SrPd$_{5}$ in P6/mmm
functional: DFT (PBEsol)
remark: not checked against measurements
product of bulk resistivity and electron mean free path for current along a, with constant mean free path: 12.3 ×10⁻¹⁶ Ω m²
(ρ₀λ)_c, constant mean free path: 7.01 ×10⁻¹⁶ Ω m²
direction-averaged ρ₀λ product (constant mean free path approximation): 9.81 ×10⁻¹⁶ Ω m²

SrPd2As2 in I4/mmm, r2SCAN structure
functional: DFT (PBEsol)
product of bulk resistivity and electron mean free path for current along a, with constant mean free path: 18.1 ×10⁻¹⁶ Ω m²
(ρ₀λ)_c, constant mean free path: 10.7 ×10⁻¹⁶ Ω m²
resistivity × mean free path (constant MFP, based on direction-averaged conductivity): 14.7 ×10⁻¹⁶ Ω m²

half-Heusler MgCuSb in F$\bar{4}$3m, r2SCAN structure
functional: HSE06 hybrid DFT
ρ₀λ product (constant mean free path approximation): 66.0 ×10⁻¹⁶ Ω m²

CaCdGe in P$\bar{6}$2m, r2SCAN structure
functional: DFT (PBEsol)
product of bulk resistivity and electron mean free path for current along a, with constant mean free path: 118 ×10⁻¹⁶ Ω m²
(ρ₀λ)_c, constant mean free path: 88.5 ×10⁻¹⁶ Ω m²
resistivity × mean free path (constant MFP, based on direction-averaged conductivity): 106 ×10⁻¹⁶ Ω m²

chalcopyrite TlCuSe$_{2}$, r2SCAN structure
functional: DFT (PBEsol)
remark: its Fermi surface is small, so slight doping could change this greatly; it has a gap, or nearly one, in some functional, so may be no metal
product of bulk resistivity and electron mean free path for current along a, with constant mean free path: 395 ×10⁻¹⁶ Ω m²
(ρ₀λ)_c, constant mean free path: 409 ×10⁻¹⁶ Ω m²
resistivity × mean free path (constant MFP, based on direction-averaged conductivity): 399 ×10⁻¹⁶ Ω m²

D023 zirconium trialuminide in I4/mmm, D023 structure
functional: LAK
remark: not checked against measurements
product of bulk resistivity and electron mean free path for current along a, with constant mean free path: 16.3 ×10⁻¹⁶ Ω m²
(ρ₀λ)_c, constant mean free path: 29.7 ×10⁻¹⁶ Ω m²
direction-averaged ρ₀λ product (constant mean free path approximation): 19.2 ×10⁻¹⁶ Ω m²

La$_{3}$RuI$_{3}$ in P2$_{1}$/m, r2SCAN structure, axes b < a < c
functional: r2SCAN meta-GGA
remark: without dispersion, so weakly bound layers or chains may lie too far apart; its Fermi surface is small, so slight doping could change this greatly; it has a gap, or nearly one, in some functional, so may be no metal
resistivity × mean free path (constant MFP, based on direction-averaged conductivity): 222 ×10⁻¹⁶ Ω m²

Lu3TlC in Pm-3m, r2SCAN structure
functional: r2SCAN meta-GGA
remark: its Fermi surface is small, so slight doping could change this greatly
ρ₀λ product (constant mean free path approximation): 208 ×10⁻¹⁶ Ω m²